DFT results

At the r2SCAN+rVV10 level, the reaction Co* + SiF4(g) → [1 Si in Co's place, with 2 F adsorbed]* + CoF2(g) at a top Co atom (originally bonded to 5 O) on bare (100) facet of CoO (surface unit cell of 1.42 nm²) (remark: not checked against measurements) shows an energy of reaction for the conversion of 2.47 eV. According to RPBE//r2SCAN+rVV10, the reaction Si* + 2 BBr3(g) → [2 B in Si's place, with 2 Br adsorbed]* + SiBr4(g) at a top Si atom (originally bonded to 4 O) on amorphous SiO2 with 1.4 free OH groups per square nanometre (surface unit cell of 1.45 nm²) (remark: not checked against measurements; a state may be metastable; another Si also takes a fifth neighbour, which the equation doesn't show; one patch of a glass that a learned potential made; the site is in a strained three-membered ring; the surface is metastable, as it has a lower form) has an energy of reaction for the conversion of -2.23 eV.